Calculated properties

## AuAl2 in Fm-3m, (110) surface, fluorite-type structure, 17.0 Å slab, relaxed in the 1×1 cell, cut between atomic planes 2.12 Å apart, with Au and Al outermost on both sides, for the Al atom 2.12 Å below the outermost atom
r2SCAN results
atomic displacement along the outward surface normal from the bulk-truncated position: -0.01 Å
magnitude of the lateral shift from the unrelaxed bulk position: 0.01 Å
QTAIM atomic charge: 1.82 e
minimum Al-Au distance: 2.565 Å